Crystal; Space group; Case; Method; Remark; Result
K₂PdF₄; P4/mmm; neutral V_K defect, 28-atom supercell; DFT (PBEsol); -; "net spin moment of the cell 1 μB; largest spin moment on one atom 0.187 μB"
Ag₂SbS₃; Imm2; (010)-oriented surface, film 11.8 angstroms in thickness; PBEsol+D3(BJ); doubtful; work function 5.4 eV